Calculated properties

crystal & symmetry & system & method & remark & result & experiment \\
\hline
monoclinic LuTaS$_{4}$ & C2/c & ε_[001] = +1%, uniaxial & HSE & - & unit cell dimension a 7.785 Å; b 13.35 Å; unit cell dimension c 6.122 Å; density 6.346 g cm⁻³; ⟨d$_{NN}$⟩ 2.425 Å; shortest center-to-vertex distance in the Lu coordination polyhedron 2.682 Å & - \\
trigonal Ta$_{4}$NbWC$_{3}$ & P3m1 & - & MACE-MPA-0 (machine-learned potential) & - & B$_{0}$ 263 GPa & - \\
tetragonal WS & I4$_{1}$md & - & GGA-PBEsol & - & V/N 14 Å3/atom & - \\
cubic MgZrAuAg & F-43m & - & PET-OMat-S (machine-learned potential) & without LO-TO splitting & top zone-centre optical mode 226 1/cm & - \\
rhombohedral Hf$_{2}$Cr$_{3}$Mn & R-3m & - & r²SCAN & without LO-TO splitting & top zone-centre optical mode 353 1/cm & - \\
tetragonal LaRuGa$_{5}$ & P4/mmm & - & WC & - & theoretical electronic band gap 0.0 eV & - \\
Sr2MnSeO6 & I4/m & on the lattice of Sr2MnTeO6 & r²SCAN & - & ⟨d$_{NN}$⟩ 2.134 Å; mean bond length between the Se site and its 6 nearest neighbours 2.047 Å & - \\
cubic Al$_{4}$N$_{3}$P & P-43m & - & r²SCAN & - & unit cell dimension a 4.650 Å; density 2.988 g cm⁻³; ⟨d$_{NN}$⟩ 1.990 Å; shortest center-to-vertex distance in the P coordination polyhedron 2.193 Å; distance from P to its farthest first-shell neighbor 2.193 Å & - \\
hexagonal Ca$_{3}$AgAl$_{3}$Sn$_{2}$ & P-62m & - & TM & - & theoretical electronic band gap 0.0 eV & - \\
hexagonal CaZrB$_{4}$ & P6/mmm & - & optB88-vdW & - & formation energy from the elements -0.6 eV/atom & - \\
cubic AlIn$_{3}$N$_{4}$ & P-43m & - & r²SCAN & - & lattice thermal conductivity at 300 K, averaged over x, y and z 74.39 W/mK; isotopically pure lattice thermal conductivity κ$_{pure}$ at 300 K, averaged over x, y and z 75.40 W/mK & - \\
rhombohedral V$_{2}$Ag$_{2}$C & R-3m & - & PET-OMat-S (machine-learned potential) & - & V/N 14 Å3/atom & - \\
cubic AgNi$_{4}$Sn & F-43m & - & GGA-PBEsol & - & formation energy from the elements 0.0 eV/atom & - \\
triclinic WNbZrSnS$_{8}$ & P-1 & - & GFN1-xTB (tight binding) & - & DOS near E$_{F}$ (about ±0.4 eV) 0.595 states/eV per atom; G$_{VRH}$ 20.03 GPa; Young's modulus (Voigt–Reuss–Hill average) 49.46 GPa; Poisson's ratio (Voigt–Reuss–Hill average) 0.235; speed of sound (longitudinal, polycrystalline) 3.314 km s⁻¹; aggregate shear-wave velocity V$_{S}$ 1.951 km s⁻¹ & - \\
orthorhombic GeSi$_{2}$ & Imma & (001) plane strained biaxially by -1% & LDA & - & E$_{strain}$ 2.147 meV per atom; average in-plane stress (tensile positive) -1.681 GPa & - \\
hexagonal Ca$_{5}$Mg & P-62m & - & mBEEF & doubtful: the average over energy may be far from the value at the Fermi level itself, and can even change the other way & DOS near E$_{F}$ (about ±0.2 eV) 0.850 states/eV per atom & - \\
La2InGe & P4/mmm & - & r²SCAN & doubtful & average Fermi velocity 3.790 10⁵ m/s & - \\
tetragonal CaMgGe & P4/nmm & - & PET-MAD-S 1.6 (machine-learned potential) & - & lowest zone-center optical phonon frequency (negative if imaginary) 120.0 1/cm & - \\
orthorhombic Zn$_{2}$HgTe$_{3}$ & I2$_{1}$2$_{1}$2$_{1}$ & - & r²SCAN & - & formation energy referenced to the P6422 phases of ZnTe and HgTe 11.12 meV per atom & - \\
triclinic BaHfSe$_{3}$ & P-1 & - & r²SCAN & without LO-TO splitting & top zone-centre optical mode 229 1/cm & - \\
rhombohedral InAl$_{3}$P$_{2}$Sb$_{2}$ & R3m & - & HSE & - & formation energy from the elements -0.4 eV/atom & - \\
orthorhombic TaPt & Cmcm & (010) plane strained biaxially by -3% & BEEF-vdW & - & theoretical electronic band gap 0.0 eV & unstrained TaPt (phase not stated): band gap = 0 eV (a metal, no gap) \\
PdInSb & P3m1 & - & GGA-PBEsol & - & formation energy from the elements -0.3 eV/atom & - \\
IrAg7 & Fm-3m & - & CHGNet 0.3.0 (machine-learned potential) & - & lowest zone-center optical phonon frequency (negative if imaginary) 55.38 1/cm & - \\
SrPtTeO6 & P312 & - & r²SCAN & - & lowest zone-center optical phonon frequency (negative if imaginary) 126.0 1/cm; ⟨ε$_{∞}$⟩ 4.059; long-wavelength refractive index n$_{∞}$ averaged over polarisation directions 2.015; signed birefringence (n$_{ε}$ − n$_{ω}$) -0.393 & - \\
orthorhombic Ca$_{2}$BiSb$_{2}$ & Immm & +2.4% equibiaxial strain in (100), other strain components zero & PET-MAD-S 1.6 (machine-learned potential) & - & lowest zone-center optical phonon frequency (negative if imaginary) 49.82 1/cm & - \\
trigonal SrMgAu$_{2}$Si$_{2}$ & P-3m1 & - & r²SCAN & - & density 7.651 g cm⁻³; ⟨d$_{NN}$⟩ 2.701 Å; unit cell dimension a 4.332 Å; unit cell dimension c 7.505 Å; mean bond length between the Au site and its 7 nearest neighbours 2.733 Å & - \\
tetragonal ThSiSe & I4/mmm & sheared by +1.5% between the [110] and [001] axes & GGA-PBEsol & - & lowest zone-center optical phonon frequency (negative if imaginary) -149.9 1/cm & - \\
trigonal Ga$_{6}$P$_{2}$AsSb$_{3}$ & P3m1 & ε_[0001] = +1.2%, uniaxial & GAM & - & E$_{strain}$ 1.247 meV per atom; tension-positive uniaxial stress 1.266 GPa & - \\
tetragonal BaScIn$_{2}$ & P4/mmm & - & PET-OMAD-S (machine-learned potential) & - & V/N 28 Å3/atom & - \\
Cd2Zn4TeSSe4 & P1, No. 1 & - & GGA-PBEsol & - & B$_{0}$ 59 GPa & - \\
orthorhombic NbWSi & Fmmm & constrained to the HfWSi lattice & LDA & - & DOS near E$_{F}$ (about ±0.2 eV) 0.857 states/eV per atom & - \\